formula & symmetry & case & functional & remark & result \\
\hline
BrCl2IMn2 & R3m & +0.5% uniaxial strain along [0001] & PBEsol+DMFT & - & maximum dynamically screened moment of a d shell in the paramagnetic state 4.880 Bohr magnetons; maximum instantaneous local moment of a d shell 4.892 Bohr magnetons \\
Co5Ti3 & Cmmm & -0.5% uniaxial strain along [001] & PBEsol+DMFT & - & maximum dynamically screened moment of a d shell in the paramagnetic state 0.309 Bohr magnetons; maximum instantaneous local moment of a d shell 1.615 Bohr magnetons; QP mass enhancement 1.489 \\
Mn3As2O8 & P-1 & - & PBEsol+DMFT & not the ground state & maximum dynamically screened moment of a d shell in the paramagnetic state 4.864 Bohr magnetons; maximum instantaneous local moment of a d shell 4.877 Bohr magnetons \\
FeB-type titanium monosilicide & Pnma & +6.75% shear strain between [001] and [010] & PBEsol+DMFT & - & maximum dynamically screened moment of a d shell in the paramagnetic state 0.027 Bohr magnetons; maximum instantaneous local moment of a d shell 1.638 Bohr magnetons; QP mass enhancement 1.136 \\